1. Y2GeMoO8 in I-4, Si substituting for Ge, 1 in 4: r²SCAN a 5.078 angstrom, c lattice constant 11.03 angstrom, mean dopant–neighbour distance over the 4 closest atoms 1.667 angstrom, ΔV/V (per-atom volumes) -0.685 %
2. Zn3S2Te in P63mc, (10-10) surface, 10.3 Å film: HSE mean distance to the closest neighbouring atom 2.335 angstrom, separation of the film's two opposite outermost atomic planes 9.492 angstrom, minimum interatomic distance 2.136 angstrom
3. TiSn2PtSe8 in P2/m, No. 10, neutral Se vacancy (V_Se) (next to 2 Sn and 1 Ti), pure-element reservoirs, 24-atom supercell: PET-OMat-S (machine-learned potential) (remark: doubtful: it includes the strain energy of another functional's geometry) E_f 0.77 eV
4. FeCr2S4 in C2/m: MACE-MPA-0 (machine-learned potential) E_f -0.56 eV per atom; vs measured: FeCr2S4 (daubreelite, Fd-3m): formation enthalpy = -566.8 kJ/mol (298.15 K)
5. Te2Se in R3m, No. 160, 2D form, 1-layer: HSEsol electron effective mass m* 0.11 m_0
6. LaCuRhGe2 in I-4m2, No. 119: GGA-PBEsol B0 118 GPa
7. TaAu4(110) slab in I4/mmm, No. 139, 4.1 Å slab: HSE calculated band gap 0.00 eV
8. ScNiPt4 in Cmmm: GGA-PBEsol average volume per atom 16.1 A^3/atom
9. TiIr7 in Fm-3m, No. 225, Au atom occupying an Ir lattice site (Au_Ir) (next to 10 Ir and 2 Ti), 1 of 28 replaced: r²SCAN substitution energy E_sub 1.27 eV
10. Pd7InGe2 in I4/mmm, No. 139: PET-OMAD-S (machine-learned potential) B0 158 GPa
11. TaPO5 in P4/nmm, No. 129, neutral P vacancy (V_P), calculated in a cell of 28 atoms: r²SCAN+rVV10 (remark: doubtful: differences from other cells or methods may come from unequal k-meshes, smearings or other settings) largest atomic spin magnetic moment 1.079 Bohr magnetons
12. wurtzite aluminium arsenide in P6_3mc, No. 186: GGA-PBEsol harmonic mean of the directional hole effective masses 0.292 m_0, shear modulus (VRH average) 38.12 GPa, aggregate Young's modulus Y (VRH) 97.26 GPa, elastic stiffness coefficient c11 128.4 GPa, elastic stiffness coefficient c12 50.45 GPa, elastic stiffness coefficient c13 36.40 GPa; vs measured: AlAs (F-43m): shear modulus = 42.4 GPa, Young's modulus = 116 GPa
13. Hf6SnC(11-20) slab in R-3, No. 148, 12.7 Å slab: r²SCAN surface energy per unit area 2.08 J m⁻²
14. plumboselite (Pb3SeO5), 2D form, 2 layers thick: HISS calculated min. direct gap 4.225 eV
15. ordered Ge0.5SiSn0.5C in Pmm2, No. 25, N atom occupying a C lattice site (N_C) (next to 4 Si), 1 of 8 replaced: SCAN (remark: doubtful: it includes the strain energy of another functional's geometry) substitution energy E_sub -0.51 eV
16. La2AuCu, (110)-oriented film, thickness t ≈ 8 Å (ordered-cell indices), Pt substitution at the outermost Au sites: HSE (remark: doubtful: this k-mesh is coarse for a metal) vacuum work function 2.95 eV
17. ordered Hg0.5Zn0.5Se0.5Te0.5 in P3m1, No. 156: SevenNet-0 (machine-learned potential) elastic stiffness coefficient c44 10.70 GPa, ν_VRH 0.372, longitudinal sound speed in the polycrystalline material 2.946 km/s, speed of sound (shear waves, polycrystal) 1.329 km/s, Debye characteristic temperature from elastic data 143.5 K
18. La2WN4(001) slab in Fddd, No. 70, 6.6 Å slab: BEEF-vdW (remark: doubtful: it includes the strain energy of another functional's geometry) surface energy per unit area 0.98 J m⁻²
19. BaZrGeO5 in C2/c, No. 15: HSE calculated largest eigenvalue gap in the neighborhood of the Fermi level 5.361 eV, calculated highest occupied to lowest unoccupied eigenvalue gap 5.361 eV
20. Ti4Nb3N7 in C2/m: r²SCAN DOS near EF (about ±0.4 eV) 0.379 states/eV per atom
21. TiMoC(11-20) slab in R3m, No. 160, 4.5 Å slab: HSE calculated band gap 0.00 eV
22. YHBrI, neutral Br vacancy (V_Br) in a sheet, calculated in a cell of 36 atoms: GGA-PBEsol M_tot per cell 1 Bohr magnetons
23. Ca2PF in Pmmn, No. 59: r²SCAN a 3.889 angstrom, cell parameter along the b axis 4.287 angstrom, c lattice constant 10.22 angstrom, mass density 2.535 g/cm3, mean distance to the closest neighbouring atom 2.616 angstrom, minimum interatomic distance 2.318 angstrom
24. SrCa2Mg9 in R-3m, No. 166, neutral Sr on the Mg site (Sr_Mg) (site 2 of 3), calculated in a cell of 48 atoms: SG4 DOS near EF (about ±0.4 eV) 0.629 states/eV per atom
25. TaNiAl2 in P4/mmm, No. 123: GGA-PBEsol (remark: without LO-TO splitting) top zone-centre optical mode 355 1/cm
26. Zn2Pt19Ag15 in P1, No. 1, close dopant pair: HSE (remark: doubtful: it includes the strain energy of another functional's geometry) pair interaction energy E_int (negative values indicate attraction) -0.230 eV
27. RhIn2(111) slab in Fm-3m, No. 225, 14.5 Å slab: HISS (remark: doubtful: it includes the strain energy of another functional's geometry) surface energy per unit area 0.96 J m⁻²
28. MgLaAg in P-62m: HSE12 calculated band gap 0.00 eV
29. Rb2TcCl2I4(110) slab in C2/m, No. 12, 18.3 Å slab: r²SCAN-L vacuum work function 5.27 eV
30. SrMgPdAg in R3m, (11-20) surface, 11.5 Å film: HISS+SOC (remark: doubtful: it includes the strain energy of another functional's geometry) surface energy per unit area 0.77 J m⁻²
31. MgCdTe2 in Pmc21, (110) surface, 7.9 Å film: HSE12s calculated band gap 2.79 eV
32. CsRbHOCl(010) slab in Cm, No. 8, 8.6 Å slab: r²SCAN CBM depth below vacuum 0.53 eV